Calculated properties

formula	system	method	remark	Fermi contact term of the ⁶⁹Ga nucleus [MHz]	smallest-magnitude principal value of the ⁶⁹Ga hyperfine tensor [MHz]	intermediate-magnitude principal value of the ⁶⁹Ga hyperfine tensor [MHz]	⁶⁹Ga hyperfine principal value (largest in magnitude) [MHz]
amorphous InGaZnO4 (cooled at 3 K/ps)	Ga atom (neighbours O at 1.84, 1.85, 1.89 and 2.03 Å; nearest metal Ga at 2.73 Å; 1.61 Å from the defect) at an O vacancy (charge +1; the missing O was bonded to 1 In, 1 Ga and 1 Zn; nearest metals Ga at 1.6 Å, Zn at 1.8 Å, In at 2.0 Å, Zn at 3.4 Å and In at 3.4 Å)	LAK on r2SCAN geometries	not checked against measurements; a learned potential made the glass; the isotropic part lacks core polarization; this form is never the stable one in HSE06	618	592	595	667
glassy Ga$_2$O$_3$	Ga atom (neighbours O at 1.93, 1.97 and 1.98 Å; nearest metal Ga at 2.84 Å; 1.6 Å from the defect) with the most spin in its sphere at an O vacancy (charge +1; the missing O was bonded to 3 Ga; nearest metals Ga at 1.6 Å, Ga at 2.8 Å, Ga at 2.9 Å, Ga at 3.2 Å and Ga at 3.3 Å)	HSE06 on r2SCAN geometries	not checked against measurements; a learned potential made the glass; this method's Ga and In couplings were 30 to 70% too small in two measured radicals; the isotropic part lacks core polarization; this form is never the stable one in HSE06	5423	5357	5360	5552
amorphous oxide of Ga and Zn in the atomic ratio 5:1	Ga atom (neighbours O at 1.85, 1.86, 1.91 and 1.96 Å; nearest metal Ga at 2.78 Å; 1.59 Å from the defect) at an O vacancy (charge +1; the missing O was bonded to 2 Ga and 1 Zn; nearest metals Ga at 1.6 Å, Ga at 1.7 Å, Zn at 2.2 Å, Ga at 2.9 Å and Ga at 3.2 Å)	HSE06 on r2SCAN geometries	not checked against measurements; a learned potential made the glass; this method's Ga and In couplings were 30 to 70% too small in two measured radicals; the isotropic part lacks core polarization; this form is never the stable one in HSE06	857	821	824	925
amorphous oxide of In and Ga in the atomic ratio 1:5	Ga atom (neighbours O at 1.86, 1.89 and 1.89 Å; nearest metal Ga at 2.86 Å; 1.94 Å from the defect) with the most spin in its sphere at an O vacancy holding one H (charge 0; as H on metal; the missing O was bonded to 3 Ga; nearest metals Ga at 1.9 Å, Ga at 1.9 Å, Ga at 2.0 Å, Ga at 3.1 Å and Ga at 3.6 Å)	HSE06 on r2SCAN geometries	not checked against measurements; a learned potential made the glass; this method's Ga and In couplings were 30 to 70% too small in two measured radicals; the isotropic part lacks core polarization; this form is never the stable one in HSE06	3932	3839	3841	4115